Computed values

Crystal  System  Functional  Remark  Result
bare W(110)  band of the umbrella of CH3 bonded to C (mixed with the scissor of CH2 bonded to C and Ru; C-C stretch of CH2 bonded to C and Ru; the lower in wavenumber of 2 such; one mode per cell) at the reacting site after the step Ru(dmbd)(CO)3 → Ru(dmbd)(CO)2* + CO* (dmbd = 2,3-dimethylbutadiene), 1.1 nm² cell  DFT (PBEsol)  not checked against measurements; the product may have lower forms  infrared intensity (per cell, field normal to the surface) 0.0 km/mol
amorphous InGaZnO4 slab bearing 6.9 OH per square nanometer of surface  band of the bend of OH bonded to Ga (one mode per cell) at the reacting site before the step O-H* + Si2Cl6 → O-Si(SiCl3)Cl2* + HCl (SiCl3 = trichlorosilyl), supercell cross-section 1.2 nm²  r²SCAN+rVV10  such values missed their lab check in r2SCAN+rVV10; one small patch, and a learned potential made the glass  harmonic wavenumber 985 cm-1; harmonic wavenumber with D in place of H 731 cm-1
an extra La atom in amorphous SiOₓ with x = 1.75  charge 0, mean over cells' lowest sites  r2SCAN meta-GGA  this method missed its lab check; the glass is a bond-switching model  distance from La to its nearest atom 2.15 Å
amorphous Ga-Zn oxide (Ga:Zn = 1:1)  O atom (bonded to 1 Ga and 2 Zn; to 2 Ga and 2 Zn without the defect; 3.39 Å from the defect) at interstitial H (charge +1; as a hydroxyl; nearest metals Ga at 2.3 Å, Zn at 2.4 Å, Zn at 2.5 Å, Ga at 2.7 Å and Ga at 2.8 Å)  HSE06 on r²SCAN geometries  such values missed their lab check; a learned potential made the glass  quadrupole coupling C_Q of ¹⁷O 4.61 MHz
the reaction SiH3I* → SiH3* + I* on Co/Si-terminated CoSi2(110)  -  rev-vdW-DF2  this method missed its lab check; it probably has a faster way to split  activation barrier from the adsorbed reactant 0.08 eV; energy of the transition state relative to the gas-phase reactant -1.36 eV
the reaction RhCl3* → RhCl2* + Cl* on Rh(111) precovered with 7.9 NH per nm²  1.01 nm² cell  r²SCAN+rVV10//rev-vdW-DF2  the same calculation in rev-vdW-DF2 missed its lab check on clean surfaces' barriers; the layer rearranges into a higher form than its reference, and a lower one may exist; the slab's lower magnetic state isn't used; the clean surface's value is doubtful  energy of the transition state less that on the clean surface, both relative to the gas 1.37 eV
fluorinated bixbyite Y2O3(111), with 3.1 bridging F per nm²  O atom (in C2H3O2; bonded to C, and to Y of the surface) of reacted acetic acid (split into C2H3O2 (on Y) and H (on O)), coverage 0.52 per nm²  r²SCAN on r²SCAN+rVV10 geometries  other products may be lower  Bader charge of O (ground state) -1.27 e; Bader charge of O (with the core hole, counting its charge) -0.72 e; adsorbate's gain of Bader electrons with the core hole (which overstates the charge transfer) 0.15
Si(111):H (1 H per top Si)  etch step (*Si)3Si(OCH3) + H2O(g) → (*Si)2Si(OCH3)(OH) + *SiH (H2O breaking the Si-Si back bond), supercell cross-section 1.15 nm²  r²SCAN+rVV10  this method missed its lab check on barriers  activation barrier (from the adsorbed state) 1.87 eV; transition-state energy (relative to the separated reactants) 1.59 eV; reverse barrier 1.67 eV
wurtzite-type GaN with indium substituted on 8.33% of the cation sites  film orientation (0001), -1% biaxial strain, single quasi-random Ga44In4N48 supercell, lowest unconstrained path located for switching 48 formula units  DFT-LDA  not checked against measurements  switching barrier 125.6 meV per formula unit
bare wurtzite ZnO(10-10)  Si atom (in C4H13N2Si; bonded to H and 2 N, and to O of the surface) of the adsorbed product of the step SiH(NMe2)3 → SiH(NMe2)2* + NMe2*, coverage 0.75 per nm²  r²SCAN ΔSCF on r²SCAN+rVV10 geometries  not checked against measurements; the product may have lower forms  core-level Si 2p3/2 binding-energy shift (relative to Si bonded to H and 3 N in gaseous SiH(NMe2)3) 1.05 eV; initial-state part of the Si 2p3/2 shift (relative to Si bonded to H and 3 N in gaseous SiH(NMe2)3) 2.13 eV; final-state (screening) part of the Si 2p3/2 shift (relative to Si bonded to H and 3 N in gaseous SiH(NMe2)3) -1.08 eV
bilayer of HfSSe (S-Hf-Se from the bottom) sliding from AbC AcB to AbC BaC stacking  atomic planes listed from the bottom, A/B/C for anions and a/b/c for cations  optB86b-vdW  not checked against measurements  lattice constant (fixed at the lone layer's) 3.669 Å; change in the electrostatic potential step (vacuum above minus below) -107.3 mV; switchable 2D polarization (half the magnitude of the change in the vertical dipole per area) 0.475 pC/m
bare Ge(100), with buckled dimers (p(2×2))  one impact of a neutral 50 eV Ar atom, incident along the normal, aimed at a point 0.1 Å from the highest Ge atom, on a line that passes 0.10 Å from Ge at the top and 1.87 Å from Ge 1.6 Å below the top, slab at 0 K  r²SCAN molecular dynamics  not checked against measurements; the slab is thin for this impact; one trajectory, not a mean  kinetic energy of the reflected Ar 4.33 eV; share of its energy that the reflected Ar keeps 8.7 %; exit angle of the reflected Ar (from the normal) 21 degrees; scattering angle of the reflected Ar (from its incident direction) 159 degrees; kinetic energy of the Ge ejected from the back (the lower of its 2 distinct values) 1.61 eV; kinetic energy of the Ge ejected from the back (the higher of its 2 distinct values) 6.99 eV